* bare Ge(100), with buckled dimers (p(2×2)), surface Ge atom (bonded to 3 Ge, and to C of the adsorbate; 0.4 Å below the adsorbate-free surface's top heavy atom; one of 2 alike) beside intact adsorbed benzene, coverage 0.78 per nm²: r2SCAN+rVV10 shortest Ge-Ge bond distance 2.47 Å, longest Ge–Ge bond 2.49 Å, bond length between surface Ge and adsorbate C 2.08 Å